Within LDA, Si5CSn4 (R3m) ((11-20) in-plane biaxial strain of +1%) is found to have a density of electronic states g(E) within roughly 0.2 eV on either side of the Fermi level of 0.085 states/eV per atom.